{"formula": "cesium lutetium telluride (CsLuTe2)", "sg": "P6_3/mmc", "xc": "r²SCAN+SOC", "electron effective mass [m_e]": 0.44}
{"formula": "Cs2NaNF6", "sg": "Fm-3m", "case": "at 6 GPa", "xc": "SCAN+rVV10", "electron effective mass [m_e]": 1.49}
{"formula": "ordered Rb2K4Sb0.5As0.5Bi", "sg": "Imm2", "case": "at 4 GPa", "xc": "DFT (PBEsol)", "electron effective mass [m_e]": 0.13}
{"formula": "elpasolite Cs2KGaF6", "case": "+2% uniaxial strain along [001]", "xc": "HSE06 hybrid DFT", "electron effective mass [m_e]": 0.47}
{"formula": "Mg7ZnO8", "sg": "R-3m", "xc": "mBJ", "electron effective mass [m_e]": 0.61}
{"formula": "Co2BiAsS2", "sg": "P2_1", "case": "on the lattice of Ir2BiAsS2", "xc": "PBEsol+U", "electron effective mass [m_e]": 1.74}
{"formula": "GaS", "sg": "R-3m", "case": "-1% biaxial strain in the (10-10) plane", "xc": "rev-vdW-DF2", "electron effective mass [m_e]": 0.18}
{"formula": "hollandite TiO2", "sg": "I4/m", "xc": "DFT (PBEsol)", "electron effective mass [m_e]": 1.57, "experimental value": "TiO2 (anatase, I41/amd): electron mass 1 m_e (smallest effective mass, slightly oxygen-deficient)"}
{"formula": "C3I3N3", "sg": "R-3c", "case": "at 4.5 GPa", "xc": "r²SCAN+D3(BJ)", "electron effective mass [m_e]": 0.83}
{"formula": "mercury zinc telluride (Hg2Zn5Te7)", "sg": "I-4m2", "xc": "SCAN+rVV10", "electron effective mass [m_e]": 0.06}
{"formula": "InB3N4", "sg": "Amm2", "xc": "TPSS", "electron effective mass [m_e]": 0.30}
{"formula": "calcium magnesium arsenide (CaMg5As4)", "sg": "P-3m1", "case": "-1% biaxial strain in the (0001) plane", "xc": "mBJ", "electron effective mass [m_e]": 0.44}
{"formula": "P2-NaCoO2", "case": "+4.5% shear strain between [1-100] and [0001]", "xc": "r2SCAN meta-GGA", "remark": "doubtful", "electron effective mass [m_e]": 1.15}
{"formula": "sodium lanthanum indium selenide (Na2LaInSe4)", "sg": "P2/m", "xc": "r²SCAN-L", "electron effective mass [m_e]": 0.17}
{"formula": "ordered PbMgS0.5Se1.5", "sg": "P4mm", "case": "at 1.5 GPa", "xc": "mTASK", "electron effective mass [m_e]": 0.35}
{"formula": "ordered Rb0.4Na0.6Br", "sg": "C2/m", "case": "-0.5% uniaxial strain along [001]", "xc": "DFT (PBEsol)", "electron effective mass [m_e]": 0.34}
{"formula": "ordered CsCaP0.5As0.5", "sg": "P4mm", "xc": "r2SCAN meta-GGA", "electron effective mass [m_e]": 0.55}
{"formula": "barium aluminum zirconium oxide (BaAl2ZrO6)", "sg": "P2_1/c", "case": "at 2.5 GPa", "xc": "r2SCAN meta-GGA", "electron effective mass [m_e]": 0.93}
{"formula": "C18H12N4", "sg": "P-1", "case": "at 2 GPa", "xc": "DFT-LDA", "electron effective mass [m_e]": 0.85}
{"formula": "lanthanum zirconium niobium oxide (LaZrNbO6)", "sg": "P-31c", "case": "on the lattice of LaTiNbO6", "xc": "r2SCAN meta-GGA", "electron effective mass [m_e]": 1.73}
{"formula": "Si2H2Cl4", "sg": "P2_1/c", "case": "+1.5% uniaxial strain along [001]", "xc": "r²SCAN+rVV10", "remark": "doubtful", "electron effective mass [m_e]": 1.82}
{"formula": "MgCoCl3I", "sg": "P1", "xc": "DFT (PBEsol)", "remark": "doubtful", "electron effective mass [m_e]": 5.01}
{"formula": "ZnSnSSe", "sg": "P6_3mc", "case": "+1% biaxial strain in the (0001) plane", "xc": "rev-vdW-DF2", "electron effective mass [m_e]": 0.42}
{"formula": "Li2ScGaSe2Te2", "sg": "P1", "xc": "r2SCAN meta-GGA", "remark": "doubtful", "electron effective mass [m_e]": 0.76}